Calculated properties

1. α-Al (111) on an antifluorite Na2Te (111) substrate: r2SCAN+rVV10 shortest distance across 2.94 Å, interface dipole 1.18 eV